compound; space group; system; theory; remark; result; lab value
InSe2; -; neutral vacancy on the In sublattice (V_{In}) in a sheet, 24-atom cell, In-rich; MS0; doubtful: it includes the strain energy of another functional's geometry; formation energy E_f 3.85 eV; -
FeCl4; Cmmm; -; BEEF-vdW; -; maximum spin magnetic moment on a single atom 2.895 Bohr magnetons; -
Al2CS; I-42d; -; GGA-PBEsol; -; E_form -0.58 eV per atom; -
CaPd4Ge2; #136; -; HSE; -; near-Fermi-level density of states (DOS, window half-width ≈ 0.4 eV) 0.373 states/eV per atom; -
Bi2Ge3O9; #176; substitutional S impurity at the O site (S_{O}) (next to 1 Ge), 1 in 18; HSE; -; "theoretical max. energy gap near EF 4.314 eV; theoretical occupied-unoccupied gap 4.314 eV"; -
β-Co2As2O7; #12; (110) facet, 9.9 Å film; HSE; -; magnetic moment per atom 0.55 μB/atom; -
Au6ZnGa; #12; neutral vacancy on the Zn sublattice (V_{Zn}), 32-atom cell, from the pure elements; r²SCAN; doubtful: it includes the strain energy of another functional's geometry; formation energy E_f 0.10 eV; -
Sr2VN3; #15; substitutional Sn impurity at the vanadium site (Sn_{V}), 1 in 4; HSE; -; "theoretical max. energy gap near EF 2.084 eV; theoretical occupied-unoccupied gap 0.394 eV; total magnetization of the cell 1 Bohr magnetons; maximum spin magnetic moment on a single atom 0.337 Bohr magnetons"; -
Cd3B2O6; #2; neutral vacancy on the O sublattice (V_{O}) (site 2 of 6), 44-atom cell; r²SCAN; -; "average outward relaxation of the first-neighbor shell around the defect -0.134 Å; largest host-atom relaxation distance 0.476 Å"; -
Rb5AuO2Te; #123; -; GGA-PBEsol; -; "ε∞ (isotropic average) 3.485; zero-frequency electronic refractive index (directional average) 1.867"; -
Y6GeTe3Se2; C2/m; -; PET-MAD-S 1.6 (machine-learned potential); -; mean atomic volume 26.9 Å^3/atom; -
Zr3Se2Te4; #164; substitutional Cl impurity at the Se site (Cl_{Se}), 1 in 8; HSE06+D3(BJ); -; substitution energy E_sub -0.12 eV; -
AuAgSn4; C2/m; Ga substituting for Sn, 1 in 16; r²SCAN; -; near-Fermi-level density of states (DOS, window half-width ≈ 0.4 eV) 0.386 states/eV per atom; -
MoCo2Pt; #119; -; GGA-PBEsol; -; magnetic moment per atom 0.39 μB/atom; -
Ba3SrTa2O9; P63/m; neutral Ba vacancy (6-fold site), 30-atom cell; r²SCAN; -; "average outward relaxation of the first-neighbor shell around the defect 0.145 Å; largest host-atom relaxation distance 0.260 Å"; -
Mg2AgInS4; #121; substitutional Bi impurity at the S site (Bi_{S}), 12.5% Bi; r²SCAN; -; "total magnetization of the cell 1 Bohr magnetons; maximum spin magnetic moment on a single atom 0.311 Bohr magnetons"; -
NaO; #194; (11-20) facet, 9.2 Å film; GGA-PBEsol; -; CBM depth below vacuum 1.58 eV; -
Cs3Au2Br; #123; (110) facet, 5.9 Å film; GGA-PBEsol; -; CBM depth below vacuum 1.64 eV; -
CsO4Br; I41/amd; (001) surface, 7.4 Å film; HSE; -; CBM depth below vacuum 2.48 eV; -
Fe6CoNi5Pt2; #38; -; r²SCAN; -; "near-Fermi-level density of states (DOS, window half-width ≈ 0.4 eV) 0.739 states/eV per atom; near-EF spin polarization -62.94 %; maximum spin magnetic moment on a single atom 3.154 Bohr magnetons"; -
V3Al; #123; -; r2SCAN+rVV10; -; near-Fermi-level density of states (DOS, window half-width ≈ 0.4 eV) 0.802 states/eV per atom; -
PdNi2P; #63; -; r2SCAN+rVV10; -; theoretical energy band gap 0.00 eV; -
HfCoSi; #129; (100) facet, 5.5 Å film; r2SCAN+rVV10; -; surface energy γ 2.93 J/m2; -
ZrS2; #227; -; HSE; -; "cell length a 10.45 Å; ρ_calc 3.617 g/cm³; mean NN distance 2.564 Å; min. internuclear distance 2.564 Å"; ZrS2 (hexagonal, P-3m1): density = 3.82 g/cm³ (theoretical density)
CrSCl; #156; two-dimensional crystal, 1 layer; evGW0@r2SCAN; -; theoretical energy band gap 4.33 eV; -
NiAs-type AlP; -; Al-site Bi, 1 of 24 replaced; r²SCAN; -; "cell length a 3.615 Å; lattice constant c 5.805 Å; average of the 6 shortest interatomic distances from the doping site 2.719 Å; ΔV_atom/V_atom 2.684 %"; -
La3Ti2N6; #139; (101) facet, 3.9 Å film; HISS; doubtful: it includes the strain energy of another functional's geometry; surface energy γ 1.21 J/m2; -
BiAlO3; #99; substitutional Hg impurity at the Al site (Hg_{Al}), 1 in 8; GGA-PBEsol; doubtful; "total magnetization of the cell 0.442 Bohr magnetons; maximum spin magnetic moment on a single atom 0.036 Bohr magnetons"; -
InGaO2; #166; (11-20) facet, 6.0 Å film; r²SCAN; -; "mean NN distance 1.982 Å; slab thickness between the outermost nuclei 4.668 Å; min. internuclear distance 1.838 Å"; -
Li2PtAl; #216; (110) facet, 8.5 Å film; r2SCAN+SOC; -; near-Fermi-level density of states (DOS, window half-width ≈ 0.2 eV) 0.335 states/eV per atom; -
beta-ZrSi; #63; (100) facet, 5.6 Å film; HISS; -; theoretical energy band gap 0.00 eV; bulk ZrSi (phase not stated): band gap = 0 eV (metallic, no gap)
GdCu; -; (110) thin film, about 12 Å thick, with In for the outermost Cu; r²SCAN; -; theoretical energy band gap 0.00 eV; -